Calculated properties

r2SCAN gives Cd4Te3S (space group Pmm2) a valence band edge slope dE_v/dT at 300 K with fixed lattice parameters of 0.18 meV/K, a zero-point renormalization of the valence band maximum at fixed lattice parameters of 27 meV and an electron–phonon renormalisation of the valence band maximum at 300 K with fixed lattice parameters of 72 meV.
r2SCAN predicts that Al2GaAs3 (space group Cc) has a fixed-lattice dE_CBM/dT at 300 K of -0.19 meV/K, a fixed-lattice zero-point renormalisation of the conduction band edge of -35 meV and a CBM renormalization at 300 K without thermal expansion of -75 meV.
r2SCAN gives SnTiO4 (space group I4_1md) a fixed-lattice dE_CBM/dT at 300 K of 0.00 meV/K, a fixed-lattice zero-point renormalisation of the conduction band edge of -166 meV and a CBM renormalization at 300 K without thermal expansion of -155 meV.
r2SCAN predicts that BaSrTi2O6 (space group I4mm) has a valence band edge slope dE_v/dT at 300 K with fixed lattice parameters of 0.05 meV/K, a zero-point renormalization of the valence band maximum at fixed lattice parameters of 229 meV and an electron–phonon renormalisation of the valence band maximum at 300 K with fixed lattice parameters of 216 meV.
r2SCAN predicts that GaCdSbTe (space group R3m) has a fixed-lattice dE_CBM/dT at 300 K of -0.05 meV/K, a fixed-lattice zero-point renormalisation of the conduction band edge of -6 meV and a CBM renormalization at 300 K without thermal expansion of -17 meV.
r2SCAN predicts that InAlSb2 (space group P-4m2) has a valence band edge slope dE_v/dT at 300 K with fixed lattice parameters of 0.15 meV/K, a zero-point renormalization of the valence band maximum at fixed lattice parameters of 15 meV and an electron–phonon renormalisation of the valence band maximum at 300 K with fixed lattice parameters of 50 meV.
r2SCAN gives Al8SbAs7 (space group F-43m) a fixed-lattice dE_CBM/dT at 300 K of -0.15 meV/K, a fixed-lattice zero-point renormalisation of the conduction band edge of -34 meV and a CBM renormalization at 300 K without thermal expansion of -62 meV.
r2SCAN predicts that BaSe2 (space group C2/c) has a fixed-lattice dE_CBM/dT at 300 K of -0.45 meV/K, a fixed-lattice zero-point renormalisation of the conduction band edge of -78 meV and a CBM renormalization at 300 K without thermal expansion of -165 meV.
r2SCAN gives Cd4TeSe3 (space group P-43m) a valence band edge slope dE_v/dT at 300 K with fixed lattice parameters of 0.17 meV/K, a zero-point renormalization of the valence band maximum at fixed lattice parameters of 28 meV and an electron–phonon renormalisation of the valence band maximum at 300 K with fixed lattice parameters of 66 meV.
r2SCAN predicts that kyawthuite (BiSbO4) has a fixed-lattice dE_CBM/dT at 300 K of -0.29 meV/K, a fixed-lattice zero-point renormalisation of the conduction band edge of -186 meV and a CBM renormalization at 300 K without thermal expansion of -234 meV.
r2SCAN gives anosovite-type Ta3N5 a fixed-lattice dE_CBM/dT at 300 K of 0.00 meV/K, a fixed-lattice zero-point renormalisation of the conduction band edge of -65 meV and a CBM renormalization at 300 K without thermal expansion of -62 meV.
r2SCAN predicts that ordered chalcopyrite SnZnP2 has a fixed-lattice dE_CBM/dT at 300 K of -0.19 meV/K, a fixed-lattice zero-point renormalisation of the conduction band edge of -29 meV and a CBM renormalization at 300 K without thermal expansion of -70 meV.
r2SCAN predicts that clinopyroxene MgGeO3 has a valence band edge slope dE_v/dT at 300 K with fixed lattice parameters of 0.43 meV/K, a zero-point renormalization of the valence band maximum at fixed lattice parameters of 340 meV and an electron–phonon renormalisation of the valence band maximum at 300 K with fixed lattice parameters of 403 meV.
r2SCAN predicts that β-SrCN2 has a fixed-lattice dE_CBM/dT at 300 K of -0.33 meV/K, a fixed-lattice zero-point renormalisation of the conduction band edge of -185 meV and a CBM renormalization at 300 K without thermal expansion of -238 meV.
r2SCAN predicts that SnTb2S5 (space group Pbam) has a fixed-lattice dE_CBM/dT at 300 K of -0.04 meV/K, a fixed-lattice zero-point renormalisation of the conduction band edge of -26 meV and a CBM renormalization at 300 K without thermal expansion of -32 meV.
r2SCAN gives Ag2ZnSiSe4 (space group I-4) a fixed-lattice dE_CBM/dT at 300 K of -0.11 meV/K, a fixed-lattice zero-point renormalisation of the conduction band edge of -24 meV and a CBM renormalization at 300 K without thermal expansion of -47 meV.